Simulation summary

zinc-blende GeSi / GFN1-xTB (tight binding) / volume per atom 23.1 A^3/atom
Al3As4Ga3P2 (P3m1, trigonal), neutral P vacancy (next to 1 Al and 3 Ga), 36-atom cell, from the pure elements / PET-OMat-S (machine-learned potential) / E_form 3.27 eV
Al2Ga2N3P (Pmm2, orthorhombic) / LDA / density of states within about 0.4 eV of the Fermi energy 0.047 states/eV per atom
CNZr3 (R3c, rhombohedral), neutral C vacancy, 30-atom cell, from the pure elements / PBE / E_form 1.61 eV
D03 Mg3Pr / PBE (remark: not the ground state) / heat of formation -0.05 eV per atom; vs measured: formation enthalpy = -46.7 kJ/mol, or -0.121 eV/atom
CeIr9La2 (R3m, rhombohedral) / PBEsol (remark: doubtful: the average over energy may be far from the value at the Fermi level itself, and can even change the other way) / density of states within about 0.4 eV of the Fermi energy 1.147 states/eV per atom
AlNW2 (P63/mmc, hexagonal) / PET-MAD-S 1.6 (machine-learned potential) / Hill-averaged shear modulus G_H 148.8 GPa / VRH Young's modulus 374.5 GPa / stiffness matrix element C11 441.4 GPa / stiffness matrix element C12 203.5 GPa / stiffness matrix element C13 107.8 GPa / stiffness matrix element C33 611.8 GPa
fluorite-type CoSi2 (Fm-3m), (110) surface, 7.5 Å film / r²SCAN / work function 5.04 eV; vs measured: CoSi2 (Fm-3m): work function = 4.4 eV (approximate mid-value of reported values)
(010)-oriented GeN4Si2 surface (P21/m, monoclinic), 7.5 Å film / WC / electron affinity χ 4.93 eV
(010)-oriented Al2In2N3P surface (Cm, monoclinic), 7.0 Å film / RPBE+D3 (remark: doubtful: it includes the strain energy of another functional's geometry) / specific surface energy 1.18 J m⁻²
TaP (P-6m2), under -1.2% of biaxial strain in the (0001) plane / LDA / density of states within about 0.4 eV of the Fermi energy 0.181 states/eV per atom
MoReS8Sn2 (Pmm2, orthorhombic) / PBE+D3(BJ) / density of states within about 0.4 eV of the Fermi energy 0.314 states/eV per atom
(110)-oriented rock-salt LuS surface, 11.3 Å film / PBE / work function 3.07 eV
SnPtSe4 (C2/m), sheet, 2 layers / r2SCAN+rVV10 / cleavage energy E_cl 0.30 J m⁻²
Ge2SSe, neutral Ge-on-Se antisite defect in a sheet, 32-atom cell / PBE (remark: doubtful: the k-mesh, or the interpolation on it, may be too coarse) / work function 4.41 eV
Sb2SnTe4 (R-3m, rhombohedral), 2D sheet, 2 layers / LDA / cleavage energy E_cl 0.31 J m⁻²